Computed values

InAl₃As₄ (P4̄3m, no. 215), silicon replacing arsenic (Si(As)), chemically ordered alloy | r²SCAN | Bader charge of the Si atom in charge state -1 -1.88 e